First-principles data

At the HSE06+D3(BJ) level, a neutral Mo vacancy (site 1 of 2) in TaNbMo2S8 [Pmm2] (24-atom cell) shows a DOS near EF (about ±0.4 eV) of 0.544 states/eV per atom.